formula  space group  theory  net spin moment [μB/atom]
cubic perovskite NiKF3  Pm-3m  PBE+U  0.00